{"formula": "Na2O2", "sg": "P-62m", "case": "(11-20) surface, ending in 2 Na over Na and 6 O, from the bulk band edges", "xc": "HSE", "CBM depth below vacuum [eV]": -0.47}
{"formula": "LuWO4Cl(1 1 1) surface", "sg": "P-1", "case": "terminated by LuO over OCl, from the bulk band edges", "xc": "HSE", "CBM depth below vacuum [eV]": 2.83}
{"formula": "LiCaUF8(1 0 1) surface", "sg": "I-4", "case": "terminated by F over F and CaF, from the bulk band edges", "xc": "HSE", "CBM depth below vacuum [eV]": 4.82}
{"formula": "CoSn(BO3)2(10-14) surface", "sg": "R-3", "case": "terminated by 2 O over CoSnB2O2, from the bulk band edges", "xc": "HSE", "CBM depth below vacuum [eV]": 3.43}
{"formula": "Cd3TeSe2(0 1 0) surface", "sg": "Fdd2", "case": "terminated by Se over Cd2Te, from the bulk band edges", "xc": "r2SCAN+rVV10", "CBM depth below vacuum [eV]": 4.82}
{"formula": "calcium hexafluorotitanate (CaTiF6)", "sg": "Fm-3m", "case": "(1 1 1)-oriented surface, terminated by a half layer of Ca over 3 F, from the bulk band edges", "xc": "r²SCAN", "CBM depth below vacuum [eV]": 5.20}
{"formula": "SrCaMn2O6(0 1 0) surface", "sg": "Pmc21", "case": "terminated by 2 O over O, from the bulk band edges", "xc": "HSE", "CBM depth below vacuum [eV]": 4.65}
{"formula": "MgGe2O5(0 0 1) surface", "sg": "P-1", "case": "terminated by a half layer of Ge over O, from the bulk band edges", "xc": "r²SCAN", "CBM depth below vacuum [eV]": 4.02}
{"formula": "lithium bifluoride (LiHF2)", "sg": "R-3m", "case": "(11-20)-oriented surface, terminated by LiHF2 over LiHF2, from the bulk band edges", "xc": "HSE", "CBM depth below vacuum [eV]": -0.21}
{"formula": "Sr6Ni5O15(11-20) surface", "sg": "R32", "case": "terminated by 3 Sr over 3 O, from the bulk band edges", "xc": "r2SCAN+U", "CBM depth below vacuum [eV]": 2.74}
{"formula": "MgHg3Se4(1 0 1) surface", "sg": "I-42m", "case": "terminated by a half layer of Hg over Se and Hg, from the bulk band edges", "xc": "r2SCAN+rVV10", "CBM depth below vacuum [eV]": 5.86}
{"formula": "Ba2Ag2NiO2Se2(1 0 3) surface", "sg": "I4/mmm", "case": "terminated by BaAg over OSe2, from the bulk band edges", "xc": "r²SCAN", "CBM depth below vacuum [eV]": 3.05}
{"formula": "titanium dibromide (TiBr2)", "sg": "P-3m1", "case": "(01-12)-oriented surface, terminated by Br over Ti, from the bulk band edges", "xc": "HSE", "CBM depth below vacuum [eV]": 2.53}
{"formula": "scandium oxysulfide (Sc2O2S)", "sg": "P63/mmc", "case": "(10-12)-oriented surface, terminated by Sc over O, from the bulk band edges", "xc": "r²SCAN", "CBM depth below vacuum [eV]": 1.87}
{"formula": "Sr2AgAuO4(0 1 0) surface", "sg": "C2/m", "case": "terminated by AgAuO2 over O, from the bulk band edges", "xc": "HSE", "CBM depth below vacuum [eV]": 3.99}
{"formula": "Ca2ScMoO6(1 0 -1) surface", "sg": "P21/c", "case": "terminated by O over O and O, from the bulk band edges", "xc": "HSE", "CBM depth below vacuum [eV]": 3.26}
{"formula": "Ca2Zr7O16(01-12) surface", "sg": "R-3", "case": "terminated by O over O, O, Zr and Ca, from the bulk band edges", "xc": "r²SCAN", "CBM depth below vacuum [eV]": 2.93}
{"formula": "RbF·H2O", "sg": "Pnma", "case": "(100) surface, ending in O over 2 H, from the bulk band edges", "xc": "HSE", "CBM depth below vacuum [eV]": 1.58}
{"formula": "ZnGaON(1 1 0) surface", "sg": "Pca21", "case": "terminated by ZnO over ZnO, from the bulk band edges", "xc": "r²SCAN", "CBM depth below vacuum [eV]": 4.24}
{"formula": "K2TeOF4", "sg": "Cmcm", "case": "(001) surface, ending in 2 F over K2TeO, from the bulk band edges", "xc": "r²SCAN", "CBM depth below vacuum [eV]": 1.74}
{"formula": "Sr2Bi2O7(0 0 1) surface", "sg": "Imma", "case": "terminated by a half layer of O over a half layer of Sr2Bi2, a half layer of O and O, from the bulk band edges", "xc": "HSE", "CBM depth below vacuum [eV]": 5.50}
{"formula": "C14H14MnN2O5S2(0 0 1) surface", "sg": "C2/c", "case": "terminated by H (out of CHS) over a half layer of H, CS (out of CHS), H, C, 2 C, O, CH, C, HO, C, N, H, H, MnO, H, H, N, C, HO, C, CH, O, 2 C, C, H and CHS, from the bulk band edges", "xc": "r2SCAN+rVV10", "CBM depth below vacuum [eV]": 2.29}
{"formula": "potassium hexafluoroniobate (KNbF6)", "sg": "P42/mcm", "case": "(1 1 0)-oriented surface, terminated by F over 2 F, from the bulk band edges", "xc": "r²SCAN", "CBM depth below vacuum [eV]": 3.73}
{"formula": "HgZnTe2(1 0 0) surface", "sg": "P-4m2", "case": "terminated by ZnTe over HgTe, from the bulk band edges", "xc": "HSE", "CBM depth below vacuum [eV]": 4.33}